DFT results

Within ωB97X-D3(BJ), the addition reaction WO2Cl2 + N2H4 → WO(NH2NH)(OH)Cl2 in the gas phase is found to have a q_Hirshfeld(W) in the product of 0.70 e.

the bimolecular gas-phase insertion step SiF2 + WF6 → W(SiF3)F5 was studied in ωB97X-D3(BJ), where its q_Hirshfeld(W) in the product equals 0.85 e and its q_Hirshfeld(Si) in the product equals 0.47 e.

Within ωB97X-D3(BJ), the addition reaction WOCl4 + SiH4 → WH(SiH3O)Cl4 in the gas phase is found to have a q_Hirshfeld(W) in the product of 0.60 e and a q_Hirshfeld(Si) in the product of 0.38 e.

Within ωB97X-D3(BJ), the homogeneous gas reaction in which W(CO)5 oxidatively adds SiH2Cl2 to afford W(SiH2Cl)Cl(CO)5 is found to have a q_Hirshfeld(W) in the product of 0.07 e.

the gas-phase insertion WO2Cl2 + SiH2 → WO2(SiH2Cl)Cl was studied in ωB97X-D3(BJ), where its q_Hirshfeld(W) in the product equals 0.67 e and its q_Hirshfeld(Si) in the product equals 0.25 e.

Within ωB97X-D3(BJ), the gas-phase addition WO2Cl2 + CH3OH → WO(CH3O)(OH)Cl2 is found to have a q_Hirshfeld(W) in the product of 0.78 e.